DFT results

Within PBEsol ΔSCF on r²SCAN+rVV10 geometries, a C atom (in C4H11OSi; bonded to 3 H and Si; one of 2 alike) of the adsorbed product of the step O-H* + SiMe3(OEt) → O-SiMe2(OEt)* + CH4 on α-cristobalite SiO2(101) with 4.9 single silanols per nm² (coverage 0.61 per nm²) (remark: not checked against measurements; the product may have lower forms) is found to have a core-level C 1s binding-energy shift (relative to C bonded to 3 H and Si in gaseous SiMe3(OEt)) of 0.30 eV.
Within PBEsol ΔSCF on r²SCAN+rVV10 geometries, a C atom (bonded to 3 H and C) of intact adsorbed SiMe3(OEt) on monoclinic HfO2(-111) hydroxylated to 2.3 bridged and 2.3 terminal OH groups/nm² (at a coverage of 0.76/nm²) (remark: not checked against measurements) is found to have a core-level C 1s binding-energy shift (relative to C bonded to 3 H and C in gaseous SiMe3(OEt)) of -0.31 eV.